| compound | space group | case | functional | remark | substitutional energy [eV] |
|---|---|---|---|---|---|
| CdZnTe2 | P3m1 | Hg substituting for Cd (site 3 of 3), 1 in 12 | r²SCAN+D3(BJ)-ATM | doubtful: it includes the strain energy of another functional's geometry | 0.74 |
| B2 nickel monoaluminide | Pm-3m | Zn_Al, 1/16 substitution | DFT (PBE) | doubtful: it includes the strain energy of another functional's geometry | 0.83 |
| TaCo2 | Fd-3m | Fe substituting for Co, 1 in 16 | MACE-MPA-0 (machine-learned potential) | - | 0.00 |
| ordered Sn0.2Ge0.8S0.2Te0.8 | Cm | Se_Te (site 2 of 4), 1/12 substitution | DFT-LDA | doubtful: it includes the strain energy of another functional's geometry | -0.23 |